First-principles data

Rh(001) deposited on orthorhombic perovskite-type LaInO₃(100) / r²SCAN+rVV10 with HSE06 band edges / electron barrier 1.75 eV
film of cubic LaSe(100) on orthorhombic YF₃(010) / r²SCAN+rVV10 with HSE06 band edges (remark: this method failed a lab check: a barrier's change between two metals on one substrate) / electron barrier 1.86 eV / hole barrier 8.45 eV
film of cubic TiRu(111) on hexagonal LaSeF(0001) / r²SCAN+rVV10 with HSE06 band edges (remark: this method failed a lab check: a barrier's change between two metals on one substrate) / electron barrier 0.16 eV / hole barrier 2.28 eV
TiAl2 on In2AsP(001) / r²SCAN with HSE06 band edges (remark: this method failed its lab check) / electron barrier -0.05 eV / hole barrier 0.80 eV
substitutional N on the As site at the As-terminated Al(001)/GaAs(001) interface, incorporated dose: 1.56x10^14 at/cm2 / r2SCAN meta-GGA (remark: an idealized interface; this method failed its lab check on Si and Ge) / electron barrier 0.34 eV / hole barrier 0.62 eV
Fd-3m ZrW2(110) on F-43m BN(110) / r²SCAN+rVV10 with HSE06 band edges (remark: this method failed a lab check: a barrier's change between two metals on one substrate) / electron barrier 3.03 eV / hole barrier 2.76 eV
Pt on ZnS(110) / r²SCAN with HSE06 band edges (remark: this method failed a lab check: a barrier's change between two contacts on one III–V crystal; this method failed a lab check: a barrier's change between two nitrides or other such compounds on Si or Ge) / electron barrier 1.50 eV / hole barrier 1.86 eV [lab value: Pt on ZnS: Schottky barrier for electrons 1.84 eV (300 K, n-type, highest reported value)]
Rh(001) on Ca-ended CaZrO3(010) (orthorhombic perovskite structure) / r²SCAN+rVV10 with HSE06 band edges / electron barrier 2.51 eV
HfN/AlP(001) interface / r²SCAN with HSE06 band edges (remark: this method failed a lab check: a barrier's change between two contacts on one III–V crystal; this method failed a lab check: a barrier's change between two nitrides or other such compounds on Si or Ge) / electron barrier 0.43 eV / hole barrier 1.83 eV
film of TiSi₂(010) [Fddd] on wurtzite-derived Zn₂PN₃(100) / r²SCAN+rVV10 with HSE06 band edges (remark: this method failed a lab check: a barrier's change between two metals on one substrate) / electron barrier 1.72 eV / hole barrier 2.49 eV
Ti2N on InAlP2(001) / r²SCAN with HSE06 band edges (remark: this method failed its lab check) / electron barrier 1.01 eV / hole barrier 1.22 eV
film of cubic LaB₆(111) on orthorhombic BaCO₃(100) / r²SCAN+rVV10 with HSE06 band edges (remark: this method failed a lab check: a barrier's change between two metals on one substrate) / electron barrier 2.63 eV / hole barrier 3.63 eV